Simulation summary

Calculations on CsNaHgF6 in P312 with r²SCAN yield an average DOS within approximately ±0.2 eV of the Fermi level of 1.210 states/eV per atom.
With HSE, we obtain for calcium hafnium tantalum nitride (Ca2HfTaN4) in P2/m an average DOS within approximately ±0.2 eV of the Fermi level of 0.163 states/eV per atom.
Calculations on Ca2N2PtSb in Pmmm with GGA-PBEsol yield an average DOS within approximately ±0.2 eV of the Fermi level of 0.346 states/eV per atom, an arithmetic mean of the Voigt and Reuss shear moduli of 36.52 GPa, an E_Hill of 96.21 GPa, an isotropically averaged Drude plasma energy of 4.753 eV, a ρ × λ (directional average) of 15.67 10⁻¹⁶ Ω m² and a Poisson's ratio νH in the Hill approximation of 0.317.
Calculations on tin germanide (SnGe3) in R-3m (uniaxial strain ε = +3% along [11-20]) with r²SCAN+SOC yield an average DOS within approximately ±0.2 eV of the Fermi level of 0.040 states/eV per atom.
With GGA-PBEsol, we obtain for Sr2Cd4AlInSi2 in C2 (at 1.5 GPa) an average DOS within approximately ±0.2 eV of the Fermi level of 0.224 states/eV per atom.
Calculations on tantalum silicide (TaSi) in Immm with GGA-PBEsol yield an average DOS within approximately ±0.2 eV of the Fermi level of 0.212 states/eV per atom, an average Fermi velocity of 3.627 10⁵ m/s, an isotropically averaged Drude plasma energy of 2.258 eV and a ρ × λ (directional average) of 44.92 10⁻¹⁶ Ω m².
With HSE, we obtain for the Ta-Re compound Ta5Re in P4/mmm an average DOS within approximately ±0.2 eV of the Fermi level of 0.662 states/eV per atom, an arithmetic mean of the Voigt and Reuss shear moduli of 103.6 GPa, an E_Hill of 270.7 GPa, a second-order elastic constant C11 of 379.9 GPa, a second-order elastic constant C12 of 154.7 GPa and a second-order elastic constant C13 of 176.9 GPa.
With HSE, we obtain for Ta5Ru in C2/m an average DOS within approximately ±0.2 eV of the Fermi level of 0.556 states/eV per atom.
Calculations on lanthanum iridium arsenide (LaIrAs) in I41md (under biaxial strain of -2% in the (100) plane) with revTPSS yield an average DOS within approximately ±0.2 eV of the Fermi level of 0.627 states/eV per atom.
With r²SCAN+D3(BJ), we obtain for the Y-Ru-Zn compound Y2RuZn2 in I4/mmm (cell parameters taken from Sc2RuZn2) an average DOS within approximately ±0.2 eV of the Fermi level of 0.348 states/eV per atom.
With WC+SOC, we obtain for the Ba-Mg-Al compound Ba4MgAl in P4/mmm (cell parameters taken from Ba4MgIn) an average DOS within approximately ±0.2 eV of the Fermi level of 0.876 states/eV per atom.
Calculations on Y4Ga2Al in R-3m (on the lattice of Ca4Ga2Al) with BEEF-vdW yield an average DOS within approximately ±0.2 eV of the Fermi level of 0.984 states/eV per atom.